First-principles data

crystal & space group & theory & formation energy [eV per atom] \\
\hline
Y2Ru4Ge3P & P4mm & r2SCAN meta-GGA & -0.84 \\
RaPd2S4 & P2_1/m & r2SCAN meta-GGA & -0.98 \\